Simulation summary

* 4H-silicon carbide, O atom occupying a C lattice site neighboring a B atom occupying a C lattice site (O$_{C}$–B$_{C}$), 4H polytype, charge 0, spin 1/2, on the hexagonal site of C and the quasi-cubic site of C, about Cs symmetry, nucleus: C with 4 Si at 1.87 to 1.88 Å, 1.87 Å from the atom with the most spin: r2SCAN on HSE06 geometries (remark: in a test radical the isotropic part was over 25% off the all-electron value) carbon-13 contact hyperfine coupling 10.3 MHz, dipolar part of the ¹³C hyperfine interaction, (A∥ − A$_{iso}$)/2 3.52 MHz